Computed values

## hydroxylated anatase TiO2(001), with 4.7 terminal OH per nm², Ti atom (in C9H24N3Ti; bonded to 3 N, and to O of the surface) of the adsorbed product of the step O-H* + Ti(NEtMe)4 → O-Ti(NEtMe)3* + HNEtMe, coverage 0.78 per nm²
PBEsol ΔSCF on r2SCAN+rVV10 geometries results
remark: its lab check passed, but had no case like this; the real surface's full reconstruction is left out; the product may have lower forms; less sure for a transition metal in a compound
core-level Ti 2p3/2 binding-energy shift (relative to the substrate's own line): -2.43 eV

## TiN(111), with a full layer of NH in the places of the next N, Ti atom (in Cl2Ti; bonded to 2 Cl, and to 3 N of the surface) of the adsorbed product of the step N-TiCl3* + H → N-TiCl2* + HCl (earlier: TiCl4 binds at N-H and loses Cl as HCl), coverage 1.08 per nm²
RPBE ΔSCF on r2SCAN+rVV10 geometries results
remark: not checked against measurements; an idealized termination; the product may have lower forms; less sure for a transition metal in a compound
core-level Ti 2p3/2 binding-energy shift (relative to Ti bonded to 4 Cl in gaseous TiCl4, after adding the adsorbate-free surface's work function): -6.90 eV

## TiSi₂(001) (Strukturbericht C54, clean surface), surface Ti atom (bonded to 8 Si, and to Cl and Mo of the adsorbate; level with the adsorbate-free surface's top heavy atom) beside intact adsorbed MoOCl4, θ = 0.64 nm⁻²
RPBE ΔSCF on r2SCAN+rVV10 geometries results
remark: its lab check passed, but had no case like this; the thin slab distorts; the surface is metastable, as it has a lower form; partly dissociated, with a bond stretched by over 18%; at best metastable, as a reacted form is lower
core-level Ti 2p3/2 binding-energy shift (relative to the substrate's own line): 0.63 eV

## Ge(100)-(2×1) with every dimer capped by one OH and one H, the OH groups aligned on one side of the row, Ti atom (in C6H18N3Ti; bonded to 3 N, and to O of the surface) of the adsorbed product of the step O-H* + Ti(NMe2)4 → O-Ti(NMe2)3* + HNMe2, θ = 0.78 nm⁻²
PBEsol ΔSCF on r2SCAN+rVV10 geometries results
remark: not checked against measurements; the product may have lower forms; less sure, as electrons probably drifted into a level that the hole pulls down; less sure for a transition metal in a compound
core-level Ti 2p3/2 binding-energy shift (relative to Ti bonded to 4 N in gaseous Ti(NMe2)4): -0.25 eV